{"compound": "wurtzite aluminium nitride", "space_group": "#186", "system": "C–Be complex (C_N–Be_Al), charge -1, spin 1/2, about C3v symmetry, nucleus: N with 1 Be at 1.77 Å and 3 Al at 1.88 to 1.89 Å, 3.09 Å from the atom with the most spin, mean of 3 alike", "method": "hybrid DFT (HSE06)", "¹⁴N Fermi contact hyperfine constant [MHz]": 5.92, "¹⁴N anisotropic hyperfine constant b (A∥ = a + 2b) [MHz]": 1.72, "¹⁴N quadrupole coupling constant e²qQ/h [MHz]": -0.26, "quadrupole asymmetry parameter": 0.40, "integrated spin magnetization in the atom's Voronoi volume [electrons]": 0.031, "atomic s spin population ρs (PAW sphere) [electrons]": 0.002}